Simulation summary

Formula  Case  Method  Remark  Result
β-Si3N4(0001) surface with 6.0 OH groups and 6.0 NH groups per nm²  etch step (*N)2(*NH)SiF + HF(g) → (*N)2SiF2···*NH2 (HF adding across the Si-N back bond (to *NH), with a neighbouring group of the surface as the proton's relay), 1.50 nm² cell  HSE06-D3(BJ)//r²SCAN+rVV10  r2SCAN+rVV10 missed its lab check on barriers; the surface is metastable, as it has a lower form  forward barrier from the adsorbed state 1.37 eV
α-quartz SiO2(10-10) with 7.6 vicinal silanols per nm²  etch step (*O)3SiF + HF(g) → (*O)2SiF2 + *OH (HF breaking the Si-O back bond), 1.31 nm² cell  RPBE//r²SCAN+rVV10  r2SCAN+rVV10 missed its lab check on barriers; a lower path may exist  forward barrier from the adsorbed state 2.07 eV; ΔE‡ measured from the separated reactants 1.78 eV; back-reaction barrier 1.88 eV
Ge(100)-(2×1), with one Br on each dimer atom  etch step (*Ge)2GeBr2 + Br(g) → (*Ge)GeBr3 + *Ge• (Br• breaking the Ge-Ge back bond; once the site has reacted with 1 Br2), 1.28 nm² cell  r²SCAN+rVV10  this method missed its lab check on barriers; includes the strain of a crowded layer; its electronic state is in doubt; one ligand starts as a bridge to another atom; other bonds change too; semilocal DFT tends to lower or remove radicals' barriers  activation energy Ea, referenced to the adsorbed state 0.36 eV; reverse barrier from an intermediate 1.33 eV; effective barrier, defined as the largest rise from any state to a later state 0.78 eV